First-principles data

Task: estimate the HSE result for InGaAsP in R3m.
Answer: calculated least direct gap 1.12 eV and calculated band gap with spin-orbit coupling 1.04 eV

Task: estimate the HSE result for Sr2WO5 in C2/m.
Answer: volume 13.6 Å³ per atom

Task: estimate the r²SCAN result for a (001) slab of Hf2Ta2C3 (hafnium tantalum carbide) in C2/m.
Answer: surface energy 2.52 J/m²

Measurements on CsClO3 (R3m) find a formation enthalpy of -395.8 kJ/mol (single crystal, 298 K).
Q: What does r²SCAN give for CsClO3 in R3m?
A: The energy of formation is -0.83 eV per atom.

Task: estimate the r2SCAN+rVV10 result for orthorhombic Sr2Si in Pnma.
Answer: net moment 0.00 μB per atom

Task: estimate the HSE result for Hf15SiO32 in P-4m2.
Answer: calculated band gap 6.01 eV

Task: estimate the r²SCAN result for a (21-30)-oriented KGeP surface in P63mc.
Answer: surface energy 0.50 J/m²

Q: What does DFT (HSE06) give for CuVF6 (copper vanadium fluoride) in P-1?
A: The band gap of the HSE06 run from which G0W0 starts is 3.45 eV.

Task: estimate the HSE06, with r2SCAN's spin-orbit correction result for YZnPO in R-3m.
Answer: calculated band gap in the cell 2.00 eV

Q: What does HSE give for CdZnGe2P4 in I-4?
A: The net moment is 0.00 μB per atom.

Q: What does r²SCAN give for SrP2 (strontium phosphide) in Pna21?
A: The volume is 27.1 Å³ per atom.

As measured, SrSe (Fm-3m) has a band gap of 3.81 eV (NaCl type, single crystal, 2 K, indirect, X conduction band to Γ valence band).
Task: estimate the HSE result for NaCl-type SrSe.
Answer: calculated band gap 3.06 eV

Q: What does r²SCAN give for CsBeAsO4 in Pna21?
A: The bulk modulus is 56 GPa.

Task: estimate the r²SCAN result for the (001) surface of Cs2V4O9 in I-42d.
Answer: surface energy 0.24 J/m²

Experiment gives NbC (Fm-3m) a formation enthalpy of -140.7 kJ/mol (298 K).
Q: What does r²SCAN give for rock-salt NbC in Fm-3m?
A: The energy of formation is -0.64 eV per atom.

Task: estimate the r²SCAN result for monazite-type CaSeO4 in P21/c.
Answer: volume 13.1 Å³ per atom